Simulation summary

fully strained Si0.5Ge0.5 epilayer on (001)-oriented silicon, Ge atom (bonded to 2 Si at 2.40 to 2.41 Å and 2 Ge at 2.43 to 2.44 Å; 3.9 Å from the defect's centre; 4.9 Å into the Si0.5Ge0.5 from the interface) at a Si vacancy (charge -1; spin moment 1 μB; 2.1 Å into the Si0.5Ge0.5 from the interface) in a stack by PBEsol ΔSCF on HSE06 geometries (remark: atoms' shifts narrowly missed their lab check; one small model of the interface) => initial-state part of the defect-induced Ge 2p BE shift (same atom, with vs. without the defect) -0.24 eV, final-state term of ΔE_B(Ge 2p) relative to the same atom in the defect-free model -0.05 eV